RPBE//rev-vdW-DF2 predicts that the reaction Ir(EtCp)(cod)* → Ir(cyclo[CCH2CH2CHCHCH2CH2CH])(EtCp)* + H* on Ir(211) precovered with 5.5 H per nm² (1.82 nm² cell, cod: 1,5-cyclooctadiene) (remark: the barrier may be far too high, as the path may not begin at the reactant's lowest pose; the clean surface was searched harder than the layer) has an ETS(covered) − ETS(clean), both relative to the gas phase of 2.26 eV.
RPBE//rev-vdW-DF2 predicts that the reaction Rh(C2H4)2(acac)* → Rh(C2H4)2* + acac* on Rh(111) precovered with 5.1 C2H5 per nm² (1.57 nm² cell, acac: acetylacetonate) (remark: DFT didn't follow the whole path; it binds differently on the clean surface) has an ETS(covered) − ETS(clean), both relative to the gas phase of 3.57 eV.
rev-vdW-DF2 gives the reaction MoCp(CO)2(NO)* → Mo(CO)2(NO)* + (Cp)* on Mo(321) precovered with 10.8 O per nm² (1.67 nm² surface supercell) (remark: this method missed its lab check on clean surfaces' barriers; the surface itself rearranges; the layer rearranges into a higher form than its reference, and a lower one may exist; only an estimate, as no saddle converged; the clean surface's value is doubtful) an ETS(covered) − ETS(clean), both relative to the gas phase of 4.43 eV.
rev-vdW-DF2 gives the surface reaction BH3* → BH2* + H* over Ru(10-15) in the presence of 1.8 adsorbed acac groups per nm² (1.69 nm² cell, acac: acetylacetonate) (remark: this method missed its lab check on clean surfaces' barriers; the barrier may be too high, as the path starts above the reactants' lowest state; the clean surface's cell may differ in width) an ETS(covered) − ETS(clean), both relative to the gas phase of 0.32 eV.